According to our DFT code (LDA), H in Pd (100 ppm vacancies, 180°C) has a migration barrier of 0.323 eV, a binding energy to the trap of 0.201 eV and a log₁₀ of the apparent diffusion constant in m²·s⁻¹ of -10.11.
At the DFT code (LDA) level, H in Cu with 100 ppm Ti at 150 °C shows a migration barrier of 0.406 eV and a binding energy to the trap of 0.118 eV.
At the VASP (PBEsol) level, H in W–200 ppm Zr at 280 °C and +0.8 GPa (remark: positive pressure is hydrostatic tension) shows a migration barrier of 0.150 eV and a log₁₀ of the apparent diffusion constant in m²·s⁻¹ of -8.471.
According to VASP (PBEsol), H in Rh with 1000 ppm of Ir impurities at 150 °C has a migration barrier of 0.554 eV, a binding energy to the trap of -0.00733 eV, a log₁₀ of the apparent diffusion constant in m²·s⁻¹ of -12.91 and a log10 of the apparent Sieverts' law constant in mol/(m³ Pa^0.5) of -1.33.
At the VASP (PBEsol) level, H in Cu with 1000 ppm of Sc impurities at 425 °C shows a migration barrier of 0.410 eV, a binding energy to the trap of 0.0670 eV, a log₁₀ of the apparent diffusion constant in m²·s⁻¹ of -9.220 and a log10 of the permeation coefficient in mol/(m·s·√Pa) of -11.78.